Simulation summary

NeTl2Ca3O4 (R-3m)
functional: HSE06
theoretical lowest direct bandgap: 3.00 eV